First-principles data

At the DFT (r2SCAN) level, La2IrCu intermetallic [P2_1/m] shows an average Bader volume per La atom of 23.4 Å³, an average Bader volume per Ir atom of 29.5 Å³ and an average Bader volume per Cu atom of 21.5 Å³.
According to DFT (r2SCAN), CaBi2O4 [C2/c] has an average Bader volume per Ca atom of 12.1 Å³, an average Bader volume per Bi atom of 24.1 Å³ and an average Bader volume per O atom of 15.8 Å³.
According to DFT (r2SCAN), YMgGa6 intermetallic [P4/mmm] has an average Bader volume per Y atom of 15.3 Å³, an average Bader volume per Mg atom of 6.0 Å³ and an average Bader volume per Ga atom of 21.0 Å³.
At the r2SCAN+rVV10 level, sodium thallium telluride (NaTlTe2) [P-6m2] shows an average Bader volume per Na atom of 10.5 Å³, an average Bader volume per Tl atom of 34.0 Å³ and an average Bader volume per Te atom of 47.7 Å³.
At the DFT (r2SCAN) level, lanthanum beryllium hydride (LaBeH5) [Imm2] shows an average Bader volume per La atom of 19.2 Å³, an average Bader volume per Be atom of 1.9 Å³ and an average Bader volume per H atom of 7.8 Å³.
According to r2SCAN+U, Na3FeTe2O9 [C2/m] has an average Bader volume per Na atom of 8.4 Å³, an average Bader volume per Fe atom of 7.2 Å³, an average Bader volume per Te atom of 8.2 Å³ and an average Bader volume per O atom of 13.8 Å³.
At the r2SCAN+rVV10 level, francium gold sulfide (Fr2Au2S3) [C2/c] shows an average Bader volume per Fr atom of 40.7 Å³, an average Bader volume per Au atom of 28.2 Å³ and an average Bader volume per S atom of 27.6 Å³.
At the DFT (r2SCAN) level, CuAu2Zn intermetallic [P4/mmm] shows an average Bader volume per Cu atom of 11.3 Å³, an average Bader volume per Au atom of 18.9 Å³ and an average Bader volume per Zn atom of 11.0 Å³.
According to r2SCAN+U, calcium tungsten fluoride (CaWF5) [C2/c] has an average Bader volume per Ca atom of 11.8 Å³, an average Bader volume per W atom of 15.0 Å³ and an average Bader volume per F atom of 16.5 Å³.
According to DFT (r2SCAN), Ta2Ga2Al intermetallic [C2/c] has an average Bader volume per Ta atom of 17.0 Å³, an average Bader volume per Ga atom of 17.5 Å³ and an average Bader volume per Al atom of 10.0 Å³.
According to r2SCAN+U, bismuth copper fluoride (BiCuF6) [Fm-3m] has an average Bader volume per Bi atom of 16.6 Å³, an average Bader volume per Cu atom of 7.2 Å³ and an average Bader volume per F atom of 16.3 Å³.
At the r2SCAN+rVV10 level, silver niobium fluoride (Ag3NbF8) [C222] shows an average Bader volume per Ag atom of 22.6 Å³, an average Bader volume per Nb atom of 8.6 Å³ and an average Bader volume per F atom of 15.9 Å³.
At the DFT (r2SCAN) level, VMo5Rh6 [Immm] shows an average Bader volume per V atom of 9.7 Å³, an average Bader volume per Mo atom of 13.5 Å³ and an average Bader volume per Rh atom of 15.7 Å³.
At the DFT (r2SCAN) level, rhodium indium carbide (Rh6In2C) [Fm-3m] shows an average Bader volume per Rh atom of 15.4 Å³, an average Bader volume per In atom of 14.0 Å³ and an average Bader volume per C atom of 6.8 Å³.
At the r2SCAN+rVV10 level, Cs2PdAt2Cl4 [I4/mmm] shows an average Bader volume per Cs atom of 38.1 Å³, an average Bader volume per Pd atom of 15.7 Å³, an average Bader volume per At atom of 43.6 Å³ and an average Bader volume per Cl atom of 30.0 Å³.
According to DFT (r2SCAN), CaLa2Co2 intermetallic [Cmmm] has an average Bader volume per Ca atom of 34.3 Å³, an average Bader volume per La atom of 30.3 Å³ and an average Bader volume per Co atom of 24.2 Å³.
According to DFT (r2SCAN), titanium gold nitride (Ti2AuN) [Cmcm] has an average Bader volume per Ti atom of 9.7 Å³, an average Bader volume per Au atom of 22.3 Å³ and an average Bader volume per N atom of 11.4 Å³.
According to DFT (r2SCAN), Zr4N3S [P6_3/mmc] has an average Bader volume per Zr atom of 12.2 Å³, an average Bader volume per N atom of 12.8 Å³ and an average Bader volume per S atom of 20.2 Å³.
According to r2SCAN+rVV10, Yb3P2S8 [P-3m1] has an average Bader volume per Yb atom of 16.2 Å³, an average Bader volume per P atom of 11.1 Å³ and an average Bader volume per S atom of 31.7 Å³.
At the DFT (r2SCAN) level, Ca2Mg intermetallic [P4/mmm] shows an average Bader volume per Ca atom of 26.9 Å³ and an average Bader volume per Mg atom of 52.2 Å³.
According to DFT (r2SCAN), Ta6Mo5Zn intermetallic [Immm] has an average Bader volume per Ta atom of 15.7 Å³, an average Bader volume per Mo atom of 18.0 Å³ and an average Bader volume per Zn atom of 14.8 Å³.
According to DFT (r2SCAN), Ta6NiRh5 intermetallic [Immm] has an average Bader volume per Ta atom of 13.9 Å³, an average Bader volume per Ni atom of 13.5 Å³ and an average Bader volume per Rh atom of 17.4 Å³.
At the DFT (r2SCAN) level, calcium gold zinc silicide (Ca2Au4ZnSi3) [P-4m2] shows an average Bader volume per Ca atom of 13.8 Å³, an average Bader volume per Au atom of 25.2 Å³, an average Bader volume per Zn atom of 14.2 Å³ and an average Bader volume per Si atom of 16.1 Å³.
At the r2SCAN+rVV10 level, K3SbSeS3 [R3c] shows an average Bader volume per K atom of 21.7 Å³, an average Bader volume per Sb atom of 19.5 Å³, an average Bader volume per Se atom of 40.1 Å³ and an average Bader volume per S atom of 36.3 Å³.
According to DFT (r2SCAN), Ca4SbAsO [I4mm] has an average Bader volume per Ca atom of 14.3 Å³, an average Bader volume per Sb atom of 52.4 Å³, an average Bader volume per As atom of 44.4 Å³ and an average Bader volume per O atom of 16.0 Å³.
According to DFT (r2SCAN), LaNiZn intermetallic [C2/m] has an average Bader volume per La atom of 23.4 Å³, an average Bader volume per Ni atom of 17.1 Å³ and an average Bader volume per Zn atom of 20.6 Å³.
According to DFT (r2SCAN), Hf3Mo2Zn [Cmmm] has an average Bader volume per Hf atom of 15.3 Å³, an average Bader volume per Mo atom of 21.9 Å³ and an average Bader volume per Zn atom of 18.9 Å³.
According to r2SCAN+rVV10, ytterbium indium selenide (YbIn2Se4) [Cccm] has an average Bader volume per Yb atom of 17.9 Å³, an average Bader volume per In atom of 19.0 Å³ and an average Bader volume per Se atom of 32.4 Å³.
At the DFT (r2SCAN) level, Y3ZnAl2 intermetallic [P4/mmm] shows an average Bader volume per Y atom of 17.7 Å³, an average Bader volume per Zn atom of 26.3 Å³ and an average Bader volume per Al atom of 29.9 Å³.
According to DFT (r2SCAN), Nb6RhC4 [Cmcm] has an average Bader volume per Nb atom of 12.5 Å³, an average Bader volume per Rh atom of 21.3 Å³ and an average Bader volume per C atom of 11.7 Å³.
At the DFT (r2SCAN) level, La4Ag intermetallic [I4/mmm] shows an average Bader volume per La atom of 34.9 Å³ and an average Bader volume per Ag atom of 32.2 Å³.
At the r2SCAN+rVV10 level, rubidium potassium molybdenum selenide (RbKMoSe4) [P2_1/m] shows an average Bader volume per Rb atom of 28.4 Å³, an average Bader volume per K atom of 21.3 Å³, an average Bader volume per Mo atom of 16.3 Å³ and an average Bader volume per Se atom of 38.7 Å³.